Calculations on melt-quenched amorphous Zn₀.₅₈Sn₀.₂₆In₀.₁₆O₁.₃₄ with r2SCAN+rVV10 (remark: a learned potential made the glass; this method failed its lab check; its conductivities tend to be low) yield an Allen-Feldman thermal conductivity at 100 K of 0.456 W/m·K, an Allen-Feldman thermal conductivity at 150 K of 0.590 W/m·K, an Allen-Feldman thermal conductivity at 200 K of 0.681 W/m·K, an Allen-Feldman thermal conductivity at 250 K of 0.744 W/m·K, an Allen-Feldman thermal conductivity at 400 K of 0.837 W/m·K and an Allen-Feldman thermal conductivity at 500 K of 0.865 W/m·K.